DFT results

cubic ruthenium monoaluminide (Pm-3m, No. 221), uniaxial deformation normal to the (100) planes, Poisson effect suppressed | r²SCAN (remark: run without spin, though a magnetic state lies lower at the highest stress) | volume change at 1.2% tensile strain 1.2 % | volume change at 3% tensile strain 3.0 % | volume change at 6% tensile strain 6.0 % | volume change at 9% tensile strain 9.0 % | volume change at 12% tensile strain 12.0 % | volume change at 15% tensile strain 15.0 %